First-principles data

Compound, Symmetry, Case, Theory, Mean nearest-neighbor separation [Å], Average distance from the Se site to its 4 nearest neighbors [Å]
Sc2Se3, C2/c, cell parameters taken from Sc2S3, r2SCAN meta-GGA, 2.599, 2.618